O vacancy near the amorphous ZrO2/amorphous Al2O3 interface (d = 0.1 Å from interface 1 into a-Al2O3, first shell 2 Al / 1 Zr) was studied in HSE06 (remark: one site in one model; a metastable level; this method missed its lab check; includes rebonding), where its unrelaxed trap level (+1 → 0, initial-state geometry) above the valence band top of amorphous ZrO2 equals 5.17 eV, its relaxation energy after the vertical transition from charge +1 to 0 equals 1.69 eV, its unrelaxed trap level (0 → +1, initial-state geometry) above the valence band top of amorphous ZrO2 equals 1.47 eV, its relaxation energy after the vertical transition from charge 0 to +1 equals 2.01 eV and its ΔQ (+1/0) equals 8.5 amu^½ Å.